At the DFT-PBEsol level, tetragonal strontium titanate (I4/mcm) (+1.5% uniaxial strain along [001]) shows an average Poisson strain of -0.425 %.
According to DFT-PBEsol, HfCo2Si (P4/mmm) (+1% uniaxial strain along [110]) has an average Poisson strain of -0.317 %.
At the DFT-r2SCAN level, MoRu3 (P3m1) (+1% uniaxial strain along [0001]) shows an average Poisson strain of -0.226 %.
According to DFT-PBE, Si2CGe (R3m) (+1.5% uniaxial strain along [11-20]) has an average Poisson strain of -0.266 %.
According to DFT-PBE, Hf4ZnSi (I422) (+1% uniaxial strain along [110]) has an average Poisson strain of -0.287 %.
According to DFT-PBE, AgCuZn2 (P4/mmm) (+4.5% uniaxial strain along [110]) has an average Poisson strain of -1.532 %.
At the DFT-r2SCAN level, MgZnHfSnO6 (R3) (-1.2% uniaxial strain along [0001]) shows an average Poisson strain of 0.305 %.
According to DFT-PBE, ordered CdS0.5Se0.5 (P3m1) (+1% uniaxial strain along [0001]) has an average Poisson strain of -0.300 %.
According to DFT-PBE, InGaAl2O6 (R3) (+0.8% uniaxial strain along [0001]) has an average Poisson strain of -0.157 %.
According to DFT-PBE, YSc2N3 (P-3m1) (+1% uniaxial strain along [0001]) has an average Poisson strain of -0.182 %.
At the DFT-PBEsol level, Pt3Ni3Sn2 (P-4m2) (-1.6% uniaxial strain along [110]) shows an average Poisson strain of 0.498 %.
According to DFT-PBE, ordered AlP0.75Sb0.25 (R3m) (+1% uniaxial strain along [0001]) has an average Poisson strain of -0.198 %.
At the PBE+D3(BJ) level, ordered ScTe0.5Se0.5 (P3m1) (-2.25% uniaxial strain along [1-100]) shows an average Poisson strain of 0.594 %.
According to PBE+D3(BJ), InSbSeTe2 (R3m) (-0.75% uniaxial strain along [1-100]) has an average Poisson strain of 0.274 %.
According to DFT-PBEsol, Sb2B3N5 (R3m) (-1% uniaxial strain along [0001]) has an average Poisson strain of 0.052 %.
At the DFT-PBEsol level, YGaAl2N4 (P-42m) (+0.5% uniaxial strain along [001]) shows an average Poisson strain of -0.197 %.
At the DFT-r2SCAN level, ordered In0.5Al0.5Sb (P3m1) (+0.75% uniaxial strain along [11-20]) shows an average Poisson strain of -0.187 %.
At the DFT-PBEsol level, W3MoO12 (P4/mmm) (-2% uniaxial strain along [001]) shows an average Poisson strain of 0.144 %.
At the DFT-PBEsol level, MnFe6Pt (P4/mmm) (+0.5% uniaxial strain along [110]) shows an average Poisson strain of -0.175 %.
According to PBE+D3(BJ), GaBNP (P-6m2) (+1.6% uniaxial strain along [11-20]) has an average Poisson strain of -0.300 %.
According to DFT-PBEsol, ordered PbS0.25Se0.75 (P4/mmm) (-4.5% uniaxial strain along [001]) has an average Poisson strain of 0.194 %.
At the DFT-PBEsol level, Zr3Fe4Sb2 (P-62m) (+1.5% uniaxial strain along [11-20]) shows an average Poisson strain of -0.457 %.
According to DFT-r2SCAN, In2NAs (R3m) (-1% uniaxial strain along [0001]) has an average Poisson strain of 0.311 %.
At the PBE+D3(BJ) level, ordered WS1.5Te0.5 (P3m1) (-1.2% uniaxial strain along [1-100]) shows an average Poisson strain of 0.195 %.